Computed values

- copper dialuminide in I4/mcm, No. 140, substitutional Al on the Cu sublattice paired with a single Cu vacancy: GGA-PBEsol (remark: the same calculation in r2SCAN missed its lab check on diffusion in compounds) effective energy of formation of the defect at 300 °C, stoichiometric crystal 1.45 eV
- zirconium trialuminide in I4/mmm, No. 139, Vac_Zr defect, D023 structure: RPBE (remark: the same calculation in r2SCAN missed its lab check on diffusion in compounds) effective energy of formation of the defect at 300 °C, stoichiometric crystal 1.43 eV
- Al adatom on Al/Ni-terminated D513 Ni2Al3(01-11), ideal cut, lowest-energy termination: RPBE (remark: not checked against measurements; this ideal face wouldn't be stable in equilibrium) effective formation energy for the stoichiometric composition of the bulk at 300 °C, relative to that bulk 0.27 eV
- platinum dialuminide in Fm-3m, No. 225, V_PtV_Al: GGA-PBEsol (remark: the same calculation in r2SCAN missed its lab check on diffusion in compounds) effective energy of formation of the defect at 300 °C, stoichiometric crystal 3.42 eV
- La adatom on the Si-terminated LaSi2(001) surface (ThSi2 structure), ideal cut, lowest-energy termination: GGA-PBEsol (remark: not checked against measurements; this ideal face wouldn't be stable in equilibrium) effective formation energy for the stoichiometric composition of the bulk at 300 °C, relative to that bulk 1.94 eV
- Al5W in P6322, W on Al's site paired with one Al vacancy: GGA-PBEsol (remark: the same calculation in r2SCAN missed its lab check on diffusion in compounds) effective energy of formation of the defect at 300 °C, stoichiometric crystal 2.73 eV
- Mo vacancy on Mo/Si-terminated A15 Mo3Si(211), ideal cut, lowest-energy termination: GGA-PBEsol (remark: not checked against measurements; this ideal face wouldn't be stable in equilibrium) effective formation energy for the stoichiometric composition of the bulk at 300 °C, relative to that bulk 0.56 eV
- Al3Ru2 in I4/mmm, V_Ru-V_Al divacancy: RPBE (remark: the same calculation in r2SCAN missed its lab check on diffusion in compounds; uses lower magnetic states in which it wasn't relaxed) effective energy of formation of the defect at 300 °C, stoichiometric crystal 3.22 eV
- the Al vacancy on Al-terminated C15 Al2Sc(111), ideal cut, lowest-energy termination: GGA-PBEsol (remark: not checked against measurements) effective formation energy for the stoichiometric composition of the bulk at 300 °C, relative to that bulk 0.95 eV
- vacancy on the Si sublattice at the Lu-terminated (010) surface of CrB-type LuSi, ideal cut, lowest-energy termination: r²SCAN (remark: not checked against measurements; uses lower magnetic states in which it wasn't relaxed; this ideal face wouldn't be stable in equilibrium) effective formation energy for the stoichiometric composition of the bulk at 300 °C, relative to that bulk 1.60 eV
- calcium disilicide in R-3m, No. 166, Ca_i defect: r²SCAN (remark: not checked against measurements) effective energy of formation of the defect at 300 °C, stoichiometric crystal 3.96 eV
- Si adatom on ZrSi2(021) (C49 phase, Si-terminated), ideal cut: r²SCAN (remark: not checked against measurements; another, rearranged cut of this plane is lower; this ideal face wouldn't be stable in equilibrium) effective formation energy for the stoichiometric composition of the bulk at 300 °C, relative to that bulk -0.54 eV
- intermetallic CuAl in C2/m, No. 12, substitutional Al on the Cu sublattice paired with a single Cu vacancy, cell with β = 125°: RPBE (remark: the same calculation in r2SCAN missed its lab check on diffusion in compounds) effective energy of formation of the defect at 300 °C, stoichiometric crystal 0.67 eV
- Si adatom on OsSi(110) (CsCl-type, Os/Si-terminated), ideal cut: r²SCAN (remark: not checked against measurements; this ideal face wouldn't be stable in equilibrium; uses lower magnetic states in which it wasn't relaxed) effective formation energy for the stoichiometric composition of the bulk at 300 °C, relative to that bulk 0.04 eV
- rhodium silicide in P213, No. 198, Vac_Si defect: RPBE (remark: the same calculation in r2SCAN missed its lab check on diffusion in compounds) effective energy of formation of the defect at 300 °C, stoichiometric crystal 1.02 eV
- single Ca vacancy at the mixed Ca/Si-terminated CaSi(001) surface (CrB type), ideal cut: GGA-PBEsol (remark: not checked against measurements; its lowest form is Si vacancy plus Si on Ca's site; may not be converged with the cell's size; this ideal face wouldn't be stable in equilibrium) effective formation energy for the stoichiometric composition of the bulk at 300 °C, relative to that bulk 0.86 eV
- Si atom adsorbed on the Si-terminated (001) surface of Pt2Si (space group I4/mmm), ideal cut, lowest-energy termination: GGA-PBEsol (remark: not checked against measurements; this ideal face wouldn't be stable in equilibrium) effective formation energy for the stoichiometric composition of the bulk at 300 °C, relative to that bulk 1.91 eV
- scandium trialuminide in Pm-3m, No. 221, substitutional Al on the Sc sublattice paired with a single Sc vacancy: GGA-PBEsol (remark: the same calculation in r2SCAN missed its lab check on diffusion in compounds) effective energy of formation of the defect at 300 °C, stoichiometric crystal 2.99 eV
- Ti adatom on TiSi(010) (FeB-type, Si/Ti-terminated), ideal cut: GGA-PBEsol (remark: not checked against measurements; its lowest form is Ti on Si's site plus Si adatom; uses lower magnetic states in which it wasn't relaxed; this ideal face wouldn't be stable in equilibrium) effective formation energy for the stoichiometric composition of the bulk at 300 °C, relative to that bulk 0.94 eV
- intermetallic Al3Hf in I4/mmm, No. 139, Al_i defect, D022 structure: RPBE (remark: not checked against measurements) effective energy of formation of the defect at 300 °C, stoichiometric crystal 0.98 eV
- adsorbed Al atom on Al/Hf-terminated HfAl(001) (CrB structure), ideal cut: RPBE (remark: not checked against measurements; uses lower magnetic states in which it wasn't relaxed; this ideal face wouldn't be stable in equilibrium) effective formation energy for the stoichiometric composition of the bulk at 300 °C, relative to that bulk -0.21 eV
- dinickel silicide in Pnma, No. 62, Ni_i defect: GGA-PBEsol (remark: not checked against measurements) effective energy of formation of the defect at 300 °C, stoichiometric crystal 3.32 eV
- trinickel silicide in Pm-3m, No. 221, Si_i defect: r²SCAN (remark: not checked against measurements; its lowest form is Si on Ni's site plus Ni interstitial; uses lower magnetic states in which it wasn't relaxed) effective energy of formation of the defect at 300 °C, stoichiometric crystal 4.12 eV, complex binding energy (Si on Ni's site and Ni interstitial, positive means attraction) 0.47 eV
- Ir adatom on the Si-terminated IrSi(011) surface (MnP structure), ideal cut, lowest-energy termination: GGA-PBEsol (remark: not checked against measurements; the perfect crystal would probably distort at 0 K; the crystal distorts easily, so it may depend on the cell; may not be converged with the cell's size) effective formation energy for the stoichiometric composition of the bulk at 300 °C, relative to that bulk 1.20 eV
- intermetallic Al5Mo in R-3c, No. 167, Vac_Al defect: RPBE (remark: the same calculation in r2SCAN missed its lab check on diffusion in compounds) effective energy of formation of the defect at 300 °C, stoichiometric crystal 0.78 eV
- Cu2Al3 in P-3m1, Cu-Al divacancy: RPBE (remark: the same calculation in r2SCAN missed its lab check on diffusion in compounds; its lowest form is 2 × Cu vacancy plus Cu on Al's site) effective energy of formation of the defect at 300 °C, stoichiometric crystal 0.27 eV
- tantalum trialuminide in I4/mmm, No. 139, Vac_Ta defect, D022 structure: r²SCAN (remark: this method missed its lab check on diffusion in compounds) effective energy of formation of the defect at 300 °C, stoichiometric crystal 1.41 eV
- Y vacancy defect on the CrB-type YSi(001) surface terminated by both Si and Y atoms, ideal cut: GGA-PBEsol (remark: not checked against measurements; this ideal face wouldn't be stable in equilibrium) effective formation energy for the stoichiometric composition of the bulk at 300 °C, relative to that bulk 1.12 eV
- Ta adatom on the Si-terminated Ta2Si(211) surface (CuAl2 structure), top atoms shifted to the lowest form found in the cut's own cell: GGA-PBEsol (remark: not checked against measurements; this form of the face wouldn't be stable in equilibrium) effective formation energy for the stoichiometric composition of the bulk at 300 °C, relative to that bulk 0.71 eV
- Si adatom on NbSi2(10-12) (C40 phase, Si-terminated), ideal cut, lowest-energy termination: RPBE (remark: not checked against measurements; uses lower magnetic states in which it wasn't relaxed; this ideal face wouldn't be stable in equilibrium) effective formation energy for the stoichiometric composition of the bulk at 300 °C, relative to that bulk -0.10 eV
- intermetallic Zr4Al3 in P6/mmm, No. 191, Zr_i defect: r²SCAN (remark: not checked against measurements; its lowest form is Zr on Al's site plus Al interstitial) effective energy of formation of the defect at 300 °C, stoichiometric crystal 4.98 eV, complex binding energy (Zr on Al's site and Al interstitial, positive means attraction) 0.92 eV
- PtAl in P213, Pt on Al's site paired with one Al vacancy: GGA-PBEsol (remark: the same calculation in r2SCAN missed its lab check on diffusion in compounds) effective energy of formation of the defect at 300 °C, stoichiometric crystal 3.09 eV